Calculated properties

Mo-site Bi in amorphous Mo₂C, mean over sites; PBEsol on r2SCAN geometries (remark: not checked against measurements; a learned potential made the glass; some hops end in hardly any well; only 2 sites gave a value; sites were chosen for an easy hop of the host's atom); E_m (hop into adjacent Mo vacancy) 0.60 eV